Calculated properties

[DFT-LDA] VNbN2 (P-6m2): cell volume per atom = 9.4 A^3/atom
[DFT (PBE)] tantalum disulfide, 2D form, 2L, parallel, top-layer S over bottom-layer Ta: WF = 5.93 eV
[LDA (VWN)] Co2Pt2CuNi (No. 25), superlattice, 1/1 stacking (remark: doubtful: the average over energy may be far from the value at the Fermi level itself, and can even change the other way): density of states within about 0.4 eV of the Fermi energy = 1.093 states/eV per atom
[DFT-LDA] AuBiPCl (R3m) (remark: doubtful: it includes the strain energy of another functional's geometry): formation energy = -0.08 eV per atom
[r2SCAN+D4] In2MgZnSi2N6 (No. 1), superlattice, 1/1 stacking: me* = 0.27 m_0
[DFT (PBEsol)] Ni2MnFe (No. 187), superlattice, 2/2 stacking: density of states within about 0.4 eV of the Fermi energy = 1.347 states/eV per atom, spin polarization near the Fermi level = -9.41 %, maximum local spin moment = 2.262 μ_B
[DFT (PBE)] Hf2Mo2CN3 (No. 156) (remark: doubtful): density of states within about 0.4 eV of the Fermi energy = 0.611 states/eV per atom
[PET-OMat-S+D3(BJ) (machine-learned potential)] CsKSn2I6 (No. 123), superlattice, 1/1 stacking: formation energy = -1.17 eV per atom